First-principles data

Task: estimate the r2SCAN meta-GGA result for a random mixed crystal of Sn₀.₃₇₅Hf₀.₆₂₅O₂ (Pbcn, orthorhombic).
Answer: average volume per atom 12.1 A^3/atom

Q: What does r2SCAN with HSE06 band edges give for Mg on the In site (MgIn) in CrVO4-type InO₄P (remark: further charges may be stable)?
A: The (0/-1) acceptor level above the valence band is 1.54 eV and the (0/-1) acceptor level below the conduction band is 2.92 eV.

Q: What does r2SCAN meta-GGA give for a neutral Se vacancy in PtSe (P42/mmc) (Se-rich) (remark: ends as Pt on Se's site beside a vacancy of Pt)?
A: The formation enthalpy is 3.75 eV.

Q: What does r2SCAN with HSE06 band edges give for an O-on-F antisite (O_{F}) in apatite-type FO₁₂Sr₅V₃ (remark: further charges may be stable)?
A: The no. of unpaired electrons for defect charge +1 is 0.00, the no. of unpaired electrons for defect charge 0 is 1 and the no. of unpaired electrons for defect charge -1 is 0.00.